Ge interstitial migration in TaN (tantalum nitride) (P6̄m2, no. 187) was studied in PBEsol on r2SCAN geometries (remark: not checked against measurements), where its in-plane migration barrier, (001) plane equals 3.30 eV, its upper-bound activation energy for migration in three dimensions equals 5.50 eV, its solution energy at the highest saddle point, relative to bulk Ge equals 13.21 eV, its true interstitial energy above the ground-state configuration on a host lattice site equals 2.64 eV and its interstitial migration energy Em along a path that never takes a substitutional site equals 1.64 eV. Rh diffusion by exchange with a vacancy in TaSi₂ (tantalum disilicide) (P6₂22, no. 180) (on Si's site, paired with a vacancy of Si) was studied in optB86b-vdW on r2SCAN geometries (remark: not checked against measurements; activation energies built on it missed their lab check), where its Em along [001] equals 0.84 eV, its upper-bound activation energy for migration in three dimensions equals 1.21 eV and its peak energy of the highest impurity–vacancy exchange step, measured from the most strongly bound impurity–vacancy pair equals 0.76 eV. Hf diffusion by exchange with a vacancy in Ti₂AlC (P6₃/mmc, no. 194) (on Al's site, paired with a vacancy of Al) was studied in RPBE on r2SCAN geometries (remark: not checked against measurements; an upper bound; activation energies built on it missed their lab check), where its in-plane migration barrier, (001) plane equals 0.96 eV and its peak energy of the highest impurity–vacancy exchange step, measured from the most strongly bound impurity–vacancy pair equals 0.74 eV. Within optB86b-vdW on r2SCAN geometries, Y migration by the vacancy mechanism in ScAl (Pm-3m) (starting from Y on Al's site and a vacancy of Al, whose lowest pair has Y moved to Sc's site) (remark: not checked against measurements; the whole cell distorts, so it may depend on the cell's size; an upper bound; activation energies built on it missed their lab check) is found to have a barrier to long-range 3D migration of 2.91 eV and a peak energy of the highest impurity–vacancy exchange step, measured from the most strongly bound impurity–vacancy pair of 1.78 eV. the Ni adatom on Ni/Si-terminated δ-Ni2Si(011) (ideal cut, lowest-energy termination) was studied in RPBE (remark: the same calculation in r2SCAN missed its lab check on pure metals' adatoms; a lower path may exist; may depend on the cell's size; this ideal face wouldn't be stable in equilibrium), where its barrier height for migration crosswise to [100] equals 1.08 eV. Within RPBE on r2SCAN geometries, Nb interstitial migration in TiN (titanium nitride) (Fm3̄m, no. 225) (remark: not checked against measurements; a lower path may be missing) is found to have a barrier to long-range 3D migration of 1.78 eV and a solution energy at the highest saddle point, relative to bulk Nb of 11.44 eV. La diffusion by exchange with a vacancy in NiSi (nickel monosilicide) (Pnma, no. 62) (on Si's site, paired with a vacancy of Si, axes b < a < c) was studied in RPBE on r2SCAN geometries (remark: not checked against measurements; an upper bound; activation energies built on it missed their lab check), where its Em along [010] equals 1.53 eV, its upper limit of the migration energy within the (001) plane equals 2.11 eV and its upper-bound activation energy for migration in three dimensions equals 2.30 eV. Ir diffusion by exchange with a vacancy in Ta₂N (ditantalum nitride) (P3̄1m, no. 162) (on Ta's site, paired with a vacancy of Ta) was studied in PBEsol on r2SCAN geometries (remark: not checked against measurements; activation energies built on it missed their lab check), where its in-plane migration barrier, (001) plane equals 3.20 eV, its upper-bound activation energy for migration in three dimensions equals 3.23 eV and its peak energy of the highest impurity–vacancy exchange step, measured from the most strongly bound impurity–vacancy pair equals 2.02 eV. Mg interstitial migration in HfB₂ (hafnium diboride) (P6/mmm, no. 191) was studied in PBEsol on r2SCAN geometries (remark: not checked against measurements), where its in-plane migration barrier, (001) plane equals 2.28 eV, its barrier to long-range 3D migration equals 2.92 eV, its true interstitial energy above the ground-state configuration on a host lattice site equals 1.75 eV and its interstitial migration energy Em along a path that never takes a substitutional site equals 0.52 eV. Within RPBE on r2SCAN geometries, Os diffusion by exchange with a vacancy in Ni₂Al₃ (P3̄m1, no. 164) (on Ni's site, paired with a vacancy of Ni) (remark: not checked against measurements; activation energies built on it missed their lab check) is found to have an in-plane migration barrier, (001) plane of 2.80 eV, an upper-bound activation energy for migration in three dimensions of 2.87 eV and a peak energy of the highest impurity–vacancy exchange step, measured from the most strongly bound impurity–vacancy pair of 2.80 eV. Within DFT (PBEsol), diffusion of the interstitial N along the (101) twin boundary in C54 TiSi2 (with a the shortest axis and c the longest) (remark: not checked against measurements) is found to have an activation energy for migration along [010] of 1.63 eV, an activation energy for migration along [1̄01] of 1.53 eV, a lowest-direction migration energy relative to bulk of 0.72 eV and a migration barrier in the easiest direction minus the bulk's, plus the segregation energy of 0.15 eV. Cd diffusion by exchange with a vacancy in MoN (molybdenum mononitride) (Pnma, no. 62) (on Mo's site, paired with a vacancy of Mo, axes b < c < a) was studied in PBEsol on r2SCAN geometries (remark: not checked against measurements; the perfect host can distort, which makes this less sure; a structure wasn't relaxed in its final electronic state; activation energies built on it missed their lab check), where its Em along [010] equals 3.44 eV, its upper limit of the migration energy within the (100) plane equals 3.58 eV, its upper-bound activation energy for migration in three dimensions equals 3.85 eV and its peak energy of the highest impurity–vacancy exchange step, measured from the most strongly bound impurity–vacancy pair equals 0.40 eV. Within RPBE on r2SCAN geometries, In interstitial migration in Mo₂C (dimolybdenum carbide) (Pbcn, no. 60) (axes a < c < b) (remark: not checked against measurements) is found to have an Em along [001] of 0.52 eV, a barrier to long-range 3D migration of 1.64 eV and a solution energy at the highest saddle point, relative to bulk In of 8.39 eV. Pd migration by the vacancy mechanism in ZrC (Fm-3m) (on Zr's site, paired with a vacancy of Zr) was studied in r2SCAN meta-GGA (remark: not checked against measurements; a lower path may be missing; activation energies built on it missed their lab check), where its barrier to long-range 3D migration equals 4.51 eV and its peak energy of the highest impurity–vacancy exchange step, measured from the most strongly bound impurity–vacancy pair equals 4.27 eV. diffusion of the pair of substitutional Al and a vacancy on Co sites along the Σ11 (113)[1-10] symmetric tilt grain boundary in fluorite CoSi2 was studied in r2SCAN meta-GGA (remark: not checked against measurements; the defect's lowest form includes an antisite, and might come apart; a path might leave an antisite behind; may depend on the cell's width; a lower path may exist), where its activation energy for migration along [11̄0] equals 3.61 eV, its activation energy for migration along [332̄] equals 3.61 eV, its lowest-direction migration energy relative to bulk equals 0.92 eV and its migration barrier in the easiest direction minus the bulk's, plus the segregation energy equals -1.11 eV. Within DD-PBE0, diffusion of the O self-interstitial along the Σ13 (510)[001] symmetric tilt grain boundary in rock-salt MgO (charge 0) (remark: the same calculation in r2SCAN missed its lab check; not relaxed in its magnetic state; a lower path may exist) is found to have an activation energy for migration along [001] of 1.86 eV, a lowest-direction migration energy relative to bulk of 0.15 eV and a migration barrier in the easiest direction minus the bulk's, plus the segregation energy of -2.03 eV. Ta migration by the interstitial mechanism in TiB2 (P6/mmm) was studied in r2SCAN meta-GGA (remark: not checked against measurements), where its in-plane migration barrier, (001) plane equals 3.68 eV and its upper-bound activation energy for migration in three dimensions equals 4.40 eV. diffusion of the Si self-interstitial along the coincidence interface of C54 TiSi2(001) with N-terminated TiN(111) (matched at 7:19 surface cells, rotated by 4.2°, TiN strained by -3.1% and -3.6%, with a the shortest axis and c the longest) was studied in r2SCAN meta-GGA (remark: this method missed its lab check; an idealized interface), where its activation energy for migration along [110] equals 1.18 eV, its in-plane diffusion barrier normal to [110] equals 1.18 eV, its lowest-direction migration energy relative to bulk equals 1.12 eV and its migration barrier in the easiest direction minus the bulk's, plus the segregation energy equals -0.90 eV. Zn interstitial migration in Ti₂AlN (P6₃/mmc, no. 194) was studied in PBEsol on r2SCAN geometries (remark: not checked against measurements), where its in-plane migration barrier, (001) plane equals 0.37 eV, its upper-bound activation energy for migration in three dimensions equals 6.79 eV and its solution energy at the highest saddle point, relative to bulk Zn equals 2.01 eV. Within optB86b-vdW on r2SCAN geometries, Fe interstitial migration in HfC (hafnium carbide) (Fm3̄m, no. 225) (remark: not checked against measurements) is found to have a barrier to long-range 3D migration of 0.97 eV and a solution energy at the highest saddle point, relative to bulk Fe of 7.10 eV. Within RPBE on r2SCAN geometries, Na interstitial migration in Nb₂N (diniobium nitride) (P3̄1m, no. 162) (remark: not checked against measurements) is found to have an in-plane migration barrier, (001) plane of 0.50 eV, a barrier to long-range 3D migration of 1.05 eV and a solution energy at the highest saddle point, relative to bulk Na of 8.30 eV. Cd diffusion by exchange with a vacancy in W₂C (ditungsten carbide) (P3̄1m, no. 162) (on W's site, paired with a vacancy of W) was studied in r2SCAN meta-GGA (remark: not checked against measurements; activation energies built on it missed their lab check), where its in-plane migration barrier, (001) plane equals 3.36 eV, its upper-bound activation energy for migration in three dimensions equals 3.61 eV and its peak energy of the highest impurity–vacancy exchange step, measured from the most strongly bound impurity–vacancy pair equals 3.36 eV. Cr diffusion by exchange with a vacancy in Au (gold) (Fm3̄m, no. 225) (on Au's site, paired with a vacancy of Au) was studied in r2SCAN meta-GGA (remark: not checked against measurements), where its barrier to long-range 3D migration equals 0.81 eV, its peak energy of the highest impurity–vacancy exchange step, measured from the most strongly bound impurity–vacancy pair equals 0.81 eV and its Eb(solute–vacancy), with Eb > 0 for attraction equals 0.01 eV. Si diffusion by exchange with a vacancy in VN (vanadium nitride) (P6̄m2, no. 187) (on N's site, paired with a vacancy of N) was studied in r2SCAN meta-GGA (remark: not checked against measurements; a structure wasn't relaxed in its final electronic state; an upper bound; activation energies built on it missed their lab check), where its in-plane migration barrier, (001) plane equals 3.72 eV, its upper-bound activation energy for migration in three dimensions equals 4.71 eV and its peak energy of the highest impurity–vacancy exchange step, measured from the most strongly bound impurity–vacancy pair equals 1.55 eV.